Simulation summary

Q: What does r2SCAN+rVV10 give for the (110) face of cubic Mg2NbIr (space group F-43m, No. 216) (4.5 Å film)?
A: The WF is 3.80 eV.

Task: estimate the DFT-r2SCAN result for the (11-20) face of rhombohedral CsTlO2 (space group R-3m, No. 166) (7.1 Å film).
Answer: E_surf 0.26 J/m2

Q: What does MS-B86bl give for a (11-20) film of TiTaZnC (about 9 Å thick (on the ordered crystal's own axes))?
A: The N(E) within ~0.2 eV of EF is 0.562 states/eV per atom.

Task: estimate the r2SCAN+SOC result for an indium substitutional on silicon (In(Si)) (site 1 of 6) in triclinic SnSi6C4Ge3 (space group P1, No. 1) (1 in 18).
Answer: N(E) within ~0.4 eV of EF 0.095 states/eV per atom